{"formula": "amorphous In-Ga-Zn oxide (In:Ga:Zn = 5:1:6)", "case": "O atom (bonded to 2 In and 1 Zn; 2.93 Å from the defect) at an O vacancy (charge +2; the missing O was bonded to 2 In and 2 Zn; nearest metals Zn at 2.0 Å, Zn at 2.4 Å, In at 2.4 Å, In at 2.7 Å and Zn at 3.0 Å)", "xc": "HSE06 on r2SCAN geometries", "remark": "such values missed their lab check; a learned potential made the glass; the sign means little, as η is near 1", "nuclear quadrupole coupling constant C_Q of ¹⁷O [MHz]": -3.67}
{"formula": "methylated a-SiO₂ representing SiOCH, with surface densities of 2.8 nm⁻² for Si-CH₃ and 1.4 nm⁻² for OH", "case": "reaction O-H* + PH2(tBu) → O-PH2* + isobutane (PH2(tBu) = (tert-butyl)phosphine), surface cell area 1.45 nm²", "xc": "r2SCAN+rVV10", "remark": "one patch of a glass that a learned potential made; the slab may have a lower form", "product-state length of the newly formed P–O bond [Å]": 1.65}
{"formula": "reaction Mo((CH3)3CN)2(N(CH3)2)2* → Mo((CH3)3CN)2(CH3NCH2)(N(CH3)2)* + H* on Mo(110)", "xc": "RPBE//rev-vdW-DF2", "remark": "this method puts whole depositions too far uphill", "reaction energy at infinite separation of the adsorbed species [eV]": -1.12}
{"formula": "the reaction SiHI2* → SiHI* + I* on Si-terminated CoSi2(111)", "xc": "rev-vdW-DF2", "I–Si distance in the transition state, breaking bond [Å]": 2.77, "ν_imag of the transition state (magnitude, slab frozen) [cm⁻¹]": 26, "net Bader charge of the adsorbate at the transition state [e]": -0.04, "ΔE_ZPE‡ for the forward reaction [eV]": -0.01}
{"formula": "ZnSe", "sg": "F-43m", "case": "Na on Zn's site at the coherent twin boundary on (111), a rotation twin, charge -1", "xc": "HSE06 on r2SCAN geometries", "remark": "not checked against measurements", "dopant segregation energy at the site closest to the fault plane, taken from the side of the polar fault with the lower dopant energy, negative values meaning segregation is favored [eV]": -0.019}
{"formula": "gas-phase dissociative electron attachment e⁻ + GeMe3(StBu) → GeMe2(StBu) + CH3⁻", "xc": "PBE0-D3(BJ)//ωB97X-D3(BJ)", "remark": "not checked against measurements", "thermodynamic energy threshold E_thr at 0 K [eV]": 3.26}
{"formula": "Cl substituting for Co at the coincidence interface of Si-terminated CoSi2(111) with N-terminated WC-type TaN(0001)", "case": "substituting on the most open Co site, one solute atom per 0.86 nm², matched at 7:12 surface cells, rotated by 10.9°, TaN strained by -2.2% and -2.2%", "xc": "DFT (r2SCAN)", "remark": "not checked against measurements; an idealized interface, with no sites tried inside the TaN; a lower structure may exist; the clean interface may be only metastable", "E_seg relative to a substitutional site in bulk CoSi₂ (negative if bound) [eV]": -1.36}
{"formula": "sp²-hybridized amorphous BN", "case": "one H2 molecule, lowest-energy interstitial site of one cell, centre 2.88 Å from the nearest pristine host atom, shortest contact with the host H···N 2.68 Å, static configuration", "xc": "r2SCAN+rVV10", "remark": "the glass is a bond-switching model; for the intact gas, which may also react with the glass", "highest harmonic frequency of the guest (host atoms fixed) [cm⁻¹]": 4310, "2nd highest harmonic frequency from the guest-only partial Hessian [cm⁻¹]": 400, "rigid-host harmonic frequency ω of guest mode 3 (in descending order of frequency) [cm⁻¹]": 360, "harmonic vibrational frequency of the guest's 4th highest mode with the glass atoms frozen [cm⁻¹]": 320, "harmonic vibrational frequency of the guest's 5th highest mode with the glass atoms frozen [cm⁻¹]": 270, "harmonic vibrational frequency of the guest's 6th highest mode with the glass atoms frozen [cm⁻¹]": 170}